DFT results

## Au1 P1 Sr1 in P-6m2
HSE results
average DOS within approximately ±0.2 eV of the Fermi level: 0.094 states/eV per atom

## Mg2HfIn in P4/mmm
HSE results
average DOS within approximately ±0.2 eV of the Fermi level: 0.332 states/eV per atom
Fermi velocity averaged over the Fermi surface: 6.552 10⁵ m/s
Hill shear modulus: 48.75 GPa
aggregate Young's modulus Y (VRH): 119.3 GPa
elastic stiffness constant C<sub>11</sub>: 120.2 GPa
elastic stiffness constant C<sub>12</sub>: 64.96 GPa

## Ba1 Cd1 Pt2 in R-3m
GGA-PBEsol results
average DOS within approximately ±0.2 eV of the Fermi level: 0.450 states/eV per atom
Fermi velocity averaged over the Fermi surface: 6.591 10⁵ m/s
Hill shear modulus: 26.98 GPa
aggregate Young's modulus Y (VRH): 70.60 GPa
elastic stiffness constant C<sub>11</sub>: 156.2 GPa
elastic stiffness constant C<sub>12</sub>: 65.27 GPa

## F1 K2 O2 Ru1 in P-3m1
LDA results
average DOS within approximately ±0.2 eV of the Fermi level: 0.704 states/eV per atom
spin polarization P close to the Fermi level: -19.12 %
largest atomic spin magnetic moment: 0.276 μB

## Ag3 Al1 Zn2 in Cmmm
SG4 results
average DOS within approximately ±0.2 eV of the Fermi level: 0.205 states/eV per atom

## Ba1 Cu3 In1 in I4mm, using the BaAg<sub>3</sub>In cell parameters
GGA-PBEsol results
average DOS within approximately ±0.2 eV of the Fermi level: 0.456 states/eV per atom

## Cu4 Fe1 S4 in I-42m, uniaxial [001] strain of +3%, laterally clamped
HISS results
average DOS within approximately ±0.2 eV of the Fermi level: 0.274 states/eV per atom
spin polarization P close to the Fermi level: 88.47 %
largest atomic spin magnetic moment: 3.719 μB
E<sub>strain</sub>: 4.622 meV atom⁻¹
uniaxial tensile stress (negative in compression): 2.792 GPa

## Mo3 S1 Se2 Te3 in P3m1
r2SCAN+rVV10 results
average DOS within approximately ±0.2 eV of the Fermi level: 0.319 states/eV per atom

## Ca1 La2 O1 Pt1 in P4/mmm
vdW-DF3-opt2 results
average DOS within approximately ±0.2 eV of the Fermi level: 0.740 states/eV per atom

## Hf3CuAl3Si2 in P-62m
TPSS results
average DOS within approximately ±0.2 eV of the Fermi level: 0.344 states/eV per atom

## Ge1 Hg1 In2 Sr1 in I4mm, -2.4% biaxial strain in (110), no Poisson relaxation
r²SCAN results
average DOS within approximately ±0.2 eV of the Fermi level: 0.281 states/eV per atom
E<sub>strain</sub>: 10.37 meV atom⁻¹
⟨σ<sub>∥</sub>⟩ (tension positive): -2.826 GPa

## Au1 Co1 Cu1 Sn1 in P3m1, at a pressure of 10 GPa
HSEsol results
average DOS within approximately ±0.2 eV of the Fermi level: 0.264 states/eV per atom
Fermi velocity averaged over the Fermi surface: 6.610 10⁵ m/s